Calculated properties

orthorhombic CaAu6In (Amm2) | r2SCAN | R at λ = 450 nm 59 % | R at λ = 550 nm 77 % | R at λ = 633 nm 81 % | R at λ = 650 nm 82 %
tetragonal ordered Zr0.5Ti0.5V2 (I-4m2) | r2SCAN | R at λ = 450 nm 62 % | R at λ = 550 nm 62 % | R at λ = 633 nm 61 % | R at λ = 650 nm 61 %